DFT results

tetragonal Sc<sub>2</sub>S [P4/nmm] by r2SCAN meta-GGA -> electronic DOS in a window of about ±0.2 eV centered on the Fermi energy 0.715 states/eV per atom
half-Heusler TiRhSb by BEEF-vdW -> hole conductivity effective mass (directional harmonic mean) 0.718 m_0, G<sub>H</sub> 52.59 GPa, VRH Young's modulus 139.6 GPa, elastic stiffness c11 195.9 GPa, elastic stiffness c12 103.9 GPa
orthorhombic Na<sub>2</sub>PtSe<sub>2</sub>(100) slab [Cmc2<sub>1</sub>], thickness t = 7.4 Å by r2SCAN+rVV10 -> calculated E<sub>g</sub> (direct) 0.858 eV
rhombohedral Sc<sub>4</sub>PtCu<sub>2</sub>Ga(10-10) slab [R-3m], thickness t = 5.3 Å by r2SCAN+SOC -> WF 3.46 eV